free-standing Al2O3(-201) (θ parent phase, C2/m, thickness of 4 cation layers) (bare slab, Miller indices for a 11.8 × 2.9 × 5.6 Å cell) was studied in r²SCAN+rVV10 (remark: not checked against measurements), where its surface stress along the cell's 2.90 Å edge (positive if tensile) equals -4.34 N/m, its surface stress perpendicular to the cell's 2.90 Å edge (positive if tensile) equals -1.96 N/m and its magnitude of the shear surface stress along the cell's 2.90 Å edge equals 0.00 N/m.